formula  system  functional  remark  result
amorphous InGaZnO4  O atom (bonded to 1 In, 1 Ga and 2 Zn; 3.45 Å from the defect) at an O vacancy (charge 0; the missing O was bonded to 1 In, 1 Ga and 1 Zn; nearest metals In at 1.4 Å, Ga at 1.6 Å, Zn at 2.3 Å, Zn at 2.8 Å and Zn at 3.0 Å)  r2SCAN  such values missed their lab check; a learned potential made the glass  electric quadrupole coupling constant C_Q of the O-17 nucleus 3.06 MHz; electric-field-gradient (EFG) asymmetry η 0.27
clean Si0.75Ge0.25(001)-2×1, strained to the lattice of Si (−1.0%)  reaction SiH2Cl2(g) → SiHCl2* + H* (dissociative adsorption) at the two atoms of one dimer (bare Si and bare Si), 2.36 nm² cell  transition-state theory on r2SCAN+rVV10  this method missed its lab check on barriers; one random arrangement of the alloy  log10 k (s⁻¹) for barrier crossing from the adsorbed state, 800 °C 10.7; log10 k (s⁻¹) for barrier crossing from the adsorbed state, 1000 °C 11.0
[Au(NH3)(OH)] in water  linear, singlet  B3LYP-D4/C-PCM with no outer waters  -  harmonic frequency of the highest-energy normal mode 3786 cm⁻¹
non-crystalline In–Ga–Zn oxide with [In]:[Ga]:[Zn] = 3:1:2  O atom (bonded to 3 In and 1 Zn; 3.35 Å from the defect) (the lower in shift of 2 such) at interstitial H (charge -1; as a hydroxyl; nearest metals Zn at 2.4 Å, Zn at 2.4 Å, Zn at 2.5 Å, In at 2.8 Å and In at 2.9 Å)  r2SCAN  not checked against measurements; a learned potential made the glass; metals trap two of the electrons, and in HSE06 such forms are almost never as stable as charge +1; without the cell's charged background, about 0.2 eV higher per unit of positive charge; with the core hole its sign may differ  ΔEB(O 1s, initial state) with respect to the pristine-film O average -0.76 eV; ΔEB(O 1s, initial state) with respect to the same site in the defect-free cell -0.25 eV
an adlayer of atomic I on Si-terminated TaSi2(10-12)  1.53 nm² cell  rev-vdW-DF2  not checked against measurements  mean formation energy per adsorbate at 0.7 per nm², against I2(g) -1.60 eV; mean formation energy per adsorbate at 2.6 per nm², against I2(g) -1.62 eV; mean formation energy per adsorbate at 3.9 per nm², against I2(g) -1.59 eV; mean formation energy per adsorbate at 5.2 per nm², against I2(g) -1.57 eV; mean formation energy per adsorbate at 6.5 per nm², against I2(g) -1.42 eV
the gas-phase ion-pair formation e⁻ + Rh(dmae) → Rh⁻ + dmae⁺ (rearranged) + e⁻  dmae: 2-dimethylaminoethoxo  PBE0-D3(BJ)//ωB97X-D3(BJ)  not checked against measurements; a ground state's spin is unsure; an atom's spin-orbit lowering may be too small  Eth (thermochemical, 0 K) 7.13 eV
free-standing α-Al2O3(10-10) slab (corundum, R-3c) with 12 cation layers  indexed on a 4.8 × 4.8 × 13.0 Å cell, with 6 HF taken up on each face per 62 Å² cell  r2SCAN+rVV10  not checked against measurements  mean bond length in cation plane 1 from each surface, averaged over both sides 1.847 angstrom; mean bond length in cation plane 2 from each surface, averaged over both sides 1.883 angstrom; mean bond length in cation plane 3 from each surface, averaged over both sides 1.900 angstrom; mean bond length in cation plane 4 from each surface, averaged over both sides 1.899 angstrom; mean bond length in cation plane 5 from each surface, averaged over both sides 1.899 angstrom; mean bond length in cation plane 6 from each surface, averaged over both sides 1.898 angstrom
the gas-phase dissociative ionization e⁻ + VCl4 → VCl3 + Cl⁺ + 2 e⁻  -  r2SCAN-D4//ωB97X-D3(BJ)  not checked against measurements  Eth (thermochemical, 0 K) 16.49 eV